## hexagonal CoNi2InSb [No. 187]
PBEsol results
remark: without LO-TO splitting
maximum zone-center phonon frequency (no LO-TO splitting): 306 cm-1

## trigonal ScGaAl4N6 [No. 156], P substituting for N (site 2 of 6), site fraction 1/24
B1WC results
calculated maximum bandgap in the neighbourhood of the Fermi energy: 3.118 eV
calculated HOMO-LUMO gap: 3.118 eV

## monoclinic Zr4NiS8 [No. 12], (100) surface, 4.2 Å thick film
PET-OMat-S (machine-learned potential) results
surface energy σ: 0.94 J m⁻²

## cubic MoAl [No. 227], (110) surface, 6.5 Å thick film
r²SCAN+D3(BJ)-ATM results
near-Fermi-level density of states (DOS, window half-width ≈ 0.2 eV): 0.654 states/eV per atom

## L12 MgPt3, (111) surface, 11.3 Å thick film
r²SCAN+D3(BJ)+SOC results
near-Fermi-level density of states (DOS, window half-width ≈ 0.2 eV): 0.842 states/eV per atom

## cubic MoNi7 [No. 225], neutral Mo monovacancy, cell size N_atoms = 32
PBEsol results
near-Fermi-level density of states (DOS, window half-width ≈ 0.4 eV): 1.415 states/eV per atom
spin polarization around the Fermi energy: -30.07 %
total magnetic moment per cell: 9.474 μ_B
maximum atom-resolved spin moment: 0.765 μ_B

## monoclinic BeAs2 [No. 15], Li substituting for Be (site 1 of 2), doped with 6.25% lithium
r2SCAN results
lattice parameter a: 10.69 angstrom
cell length b: 10.73 angstrom
cell length c: 8.414 angstrom
mean dopant-site bond length (CN = 4): 2.369 angstrom
relative change in mean atomic volume: 0.948 %

## monoclinic V10Mn [No. 12], (100) surface, 20.6 Å thick film
LDA results
remark: doubtful: it includes the strain energy of another functional's geometry
surface energy σ: 3.10 J m⁻²

## HfNbAu [P4/nmm], (100) surface, 8.5 Å film
PBEsol+DMFT results
largest screened d-shell local moment in the paramagnetic phase: 0.194 μ_B
largest instantaneous d-shell magnetic moment: 1.823 μ_B
quasiparticle mass renormalization: 1.061

## Pd9Cu2Bi [P4/mmm], neutral Pd vacancy (site 2 of 4), 24-atom cell, from the pure elements
rev-vdW-DF2 results
remark: doubtful: it includes the strain energy of another functional's geometry
formation energy E_f: 1.23 eV

## tetragonal LiAlS2 [No. 122]
HSE06 results
mean atomic volume: 19.7 Å3/atom

## monoclinic Al3N2P [No. 8]
r2SCAN results
calculated maximum bandgap in the neighbourhood of the Fermi energy: 0.557 eV
calculated HOMO-LUMO gap: 0.557 eV